First-principles data

We ran r²SCAN on Li6GeO4Br2 (F-43m, no. 216) and found that its nearest neighbours (Ge–O) is 1.77 Å, its nearest neighbours (Li–O) is 1.87 Å and its nearest neighbours (Li–Br) is 2.46 Å.

When C20H24N2O14Rb2 (P-1, no. 2) is calculated with r²SCAN+rVV10, the nearest neighbours (O–H) is 0.97 Å, the nearest neighbours (C–H) is 1.08 Å, the nearest neighbours (C–O) is 1.22 Å, the nearest neighbours (C–C) is 1.38 Å, the nearest neighbours (C–N) is 1.39 Å and the nearest neighbours (Rb–O) is 2.84 Å.

We ran r²SCAN on Sr3Co4Ge4 (I-43m) and found that its nearest neighbours (Co–Ge) is 2.37 Å and its nearest neighbours (Sr–Ge) is 3.07 Å.

We ran r²SCAN on In3CrS6 (R3) and found that its nearest neighbours (Cr–S) is 2.43 Å and its nearest neighbours (In–S) is 2.55 Å.

When TiZn7 (Fm-3m, no. 225) is calculated with r²SCAN, the nearest neighbours (Ti–Zn) is 2.75 Å and the nearest neighbours (Zn–Zn) is 2.75 Å.

When Au2In2Bi (Cmc2_1, no. 36) is calculated with r²SCAN, the nearest neighbours (Au–In) is 2.82 Å and the nearest neighbours (Au–Bi) is 2.87 Å.

We ran r²SCAN+U on MgTi8O16 (P1, no. 1) and found that its nearest neighbours (Ti–O) is 1.80 Å and its nearest neighbours (Mg–O) is 1.91 Å.

We ran r²SCAN on TiCoZn2 (Pmmn) and found that its nearest neighbours (Ti–Co) is 2.50 Å and its nearest neighbours (Zn–Zn) is 2.53 Å.

When Ti5TaN6 (C2/m, no. 12) is calculated with r²SCAN, the nearest neighbours (Ti–N) is 2.10 Å and the nearest neighbours (Ta–N) is 2.15 Å.

When ThU3S4 (Cmmm, no. 65) is calculated with r²SCAN, the nearest neighbours (U–S) is 2.79 Å and the nearest neighbours (Th–S) is 2.84 Å.

When CeNiNpO6 (P-31c) is calculated with r²SCAN+U, the nearest neighbours (Np–O) is 2.06 Å, the nearest neighbours (Ni–O) is 2.07 Å and the nearest neighbours (Ce–O) is 2.28 Å.

When C17H12BrFN2O2 (P-1, no. 2) is calculated with r²SCAN+rVV10, the nearest neighbours (H–N) is 1.02 Å, the nearest neighbours (C–H) is 1.08 Å, the nearest neighbours (C–O) is 1.22 Å, the nearest neighbours (C–C) is 1.35 Å, the nearest neighbours (C–F) is 1.35 Å and the nearest neighbours (C–N) is 1.36 Å.

We ran r²SCAN on NaMgBr2Cl (Cmcm) and found that its nearest neighbours (Mg–Cl) is 2.55 Å, its nearest neighbours (Mg–Br) is 2.68 Å and its nearest neighbours (Na–Cl) is 2.81 Å.

We ran r²SCAN+rVV10 on (TeCl3)(AsF6) (P2_1/c, no. 14) and found that its nearest neighbours (As–F) is 1.71 Å and its nearest neighbours (Te–Cl) is 2.28 Å.

We ran r²SCAN+U+rVV10 on Rb3CuBr5 (I422, no. 97) and found that its nearest neighbours (Cu–Br) is 2.38 Å and its nearest neighbours (Rb–Br) is 3.39 Å.

When Sr6As3P (P21/c) is calculated with r²SCAN+rVV10, the nearest neighbours (Sr–P) is 2.94 Å and the nearest neighbours (Sr–As) is 3.00 Å.